Calculated properties

With r2SCAN meta-GGA, we obtain for the Mo vacancy on Si-terminated C11b MoSi2(101) (unreconstructed, termination with the lowest surface energy) (remark: not checked against measurements; its lowest form is Si vacancy plus Si on Mo's site; a lower path may exist; may depend on the cell's size; may not be converged with the cell's size; uses lower magnetic states in which it wasn't relaxed; this ideal face wouldn't be stable in equilibrium; an unusually large prefactor, for which the harmonic approximation is untested) a hTST prefactor for jumps across [010] of 3500 THz.